Simulation summary

## tetragonal CaSc₂CO₂(100) in I4/mmm, 3.9 Å thick film
PBE results
average nearest-neighbor distance ⟨d_NN⟩: 2.100 angstrom
z_max − z_min of the slab's atomic positions: 3.890 angstrom
closest atom–atom distance: 2.046 angstrom

## fluorite-type LuH2 in Fm-3m, neutral H vacancy, 24-atom cell, H-rich
PET-OMAD-S (machine-learned potential) results
defect formation energy: 0.76 eV

## trigonal Cd₃SSe₂ in P3m1, point defect V_Cd× (site 3 of 6), 36-atom cell, chemical potentials of the pure elements
WC results
remark: doubtful: it includes the strain energy of another functional's geometry
defect formation energy: 3.93 eV

## Sc3AlGa2N6 in C2/m
RPBE results
remark: doubtful: it includes the strain energy of another functional's geometry
enthalpy of mixing ΔH_mix from the P4/mmm end members ScAlN₂ and ScGaN₂: -0.910 meV per atom

## MnAlGe, (100) film, about 10 Å thick, with Na for the outermost Mn
r2SCAN results
workfunction: 2.07 eV

## Ge7Si in R3m, neutral Si vacancy, 32-atom cell
PBE results
mean outward relaxation of the nearest neighbours around the defect: -0.153 angstrom
largest displacement magnitude among host-lattice atoms: 0.524 angstrom

## As4S3Se3 in Cm, sheet, 2 layers
PBE+D3(BJ) results
remark: doubtful
valence band maximum below the vacuum level: 5.26 eV

## monoclinic ordered Ga₀.₅Al₀.₅ in Cm
PBEsol results
closest atom–atom distance: 2.829 angstrom

## w-BN in P63mc, (10-10) surface, 4.4 Å film
vdW-DF2 results
valence band maximum below the vacuum level: 5.97 eV

## In₃AlGa₂S₃Se₃, 2D slab
r2SCAN results
remark: doubtful
conduction band minimum below the vacuum level: 3.65 eV

## orthorhombic ordered W₀.₅Mo₀.₅N(100) in Imm2, 5.7 Å thick film
PBEsol results
workfunction: 4.50 eV

## Heusler Co₂MnGa in Fm3̄m, point defect Mn_Ga×, 32 atoms/cell
PBE results
mean outward relaxation of the nearest neighbours around the defect: -0.055 angstrom
largest displacement magnitude among host-lattice atoms: 0.055 angstrom

## IrPtSi2 in Pmn21
PBEsol results
DOS within ~0.4 eV of E_F: 0.148 states/eV per atom

## O3-NaScO₂(112̄0), 9.4 Å thick film
PBEsol results
conduction band minimum below the vacuum level: 1.46 eV

## monoclinic ordered W₀.₅Mo₀.₅Te₂ in Pm, point defect Te_Mo× (site 2 of 2), 24-atom cell, chemical potentials of the pure elements
vdW-DF-C09 results
remark: doubtful: it includes the strain energy of another functional's geometry
defect formation energy: 2.07 eV

## orthorhombic FeCoB(110) in Fmmm, 3.6 Å thick film
PBE results
DOS within ~0.2 eV of E_F: 0.819 states/eV per atom
spin polarization around the Fermi energy: -42.88 %
highest spin moment of any atom: 2.423 Bohr magnetons

## orthorhombic Ga₆AsSb₅ in Pmm2, point defect Hg_Ga (site 1 of 4), 1 out of 12
PW91 results
remark: doubtful: it includes the strain energy of another functional's geometry
ΔE_sub: 0.72 eV

## orthorhombic AgTlTe(010) in Pnma, 7.4 Å thick film
MACE-MPA-0 (machine-learned potential) results
surface energy γ: 0.18 J/m^2

## tetragonal palladium in I4/mmm, point defect V_Pd×, biaxial ε_∥ = +1% on (001), 27 atoms/cell
r2SCAN results
remark: doubtful
DOS within ~0.4 eV of E_F: 1.522 states/eV per atom

## tetragonal Li₄RhH₄ in I4/m
PBE results
calculated band gap E_g: 0.00 eV

## Cs5RbO6 in Imm2
PBEsol results
mass density: 4.717 g/cm^3
average nearest-neighbor distance ⟨d_NN⟩: 2.192 angstrom
a: 6.301 angstrom
lattice parameter b: 12.81 angstrom
lattice parameter c: 7.381 angstrom
average distance between Cs and its 6 nearest neighbours: 2.961 angstrom

## cubic metallic rhodium in Fm3̄m, point defect Heᵢ×, 27 atoms/cell
r2SCAN results
largest displacement magnitude among host-lattice atoms: 0.136 angstrom

## rock-salt calcium monotelluride(001), 15.7 Å thick film
r2SCAN results
calculated lowest direct bandgap: 2.000 eV

## orthorhombic silver(I) nitrite in Imm2, 2D slab, 1 layer thick
r2SCAN+D3(BJ) results
valence band maximum below the vacuum level: 6.46 eV

## trigonal ordered InP₀.₅Sb₀.₅ in P3m1, point defect Te_Sb, 1 out of 9
PBE results
remark: doubtful
ΔE_sub: -0.23 eV

## tetragonal ZrGeTe(100) in P4/nmm, 9.6 Å thick film
r2SCAN results
workfunction: 4.40 eV

## β-mercury(II) sulfide(110), 8.3 Å thick film
r2SCAN+rVV10 results
valence band maximum below the vacuum level: 5.79 eV
experiment: HgS (phase not stated): ionisation energy = 5.9 eV (photoelectric threshold)

## orthorhombic ZrNb₃(010) in Cmmm, 9.6 Å thick film
PBEsol results
remark: doubtful
DOS within ~0.2 eV of E_F: 1.444 states/eV per atom

## Al3SbAs2 in Cmc21
PBEsol results
E_f: -0.31 eV/atom

## monoclinic W₂MoReS₈ in Pm
PBE+D3(BJ) results
E_f: -0.83 eV/atom

## InTe, Cd substituting for In in a sheet, 1 in 18
PBEsol results
ΔE_sub: 0.75 eV

## Ge4Se3S in R3m
GLLB-SC results
hole effective mass m_h* harmonically averaged over directions: 0.108 m₀